First-principles data

Task: estimate the r²SCAN+D4 result for Li₂Te₂O₅ in P2₁/c, No. 14.
Answer: shear modulus μ 25 GPa and elastic modulus 59 GPa

Task: estimate the DFT (r2SCAN) result for Ni₂ScGe in P6₃/mmc, No. 194.
Answer: shear modulus μ 73 GPa and elastic modulus 188 GPa

Q: What does DFT (r2SCAN) give for Ni₂ZnO₄ in I4₁/a, No. 88?
A: The shear modulus μ is 69 GPa and the elastic modulus is 185 GPa.

Task: estimate the r²SCAN+U result for CoS₂C₂N₂ in C2/m, No. 12.
Answer: shear modulus μ 11 GPa and elastic modulus 28 GPa